First-principles data

r²SCAN with semicore states gives a Zn atom (bonded to 4 O at 1.93 to 2.00 Å) in reduced-density amorphous InGaZnO4 (ρ = 5.53 g cm⁻³) (non-defective cell, melt-quench realization 1) (remark: such values missed their lab check; a learned potential made the glass) a quadrupole coupling C_Q of ⁶⁷Zn of -15.8 MHz.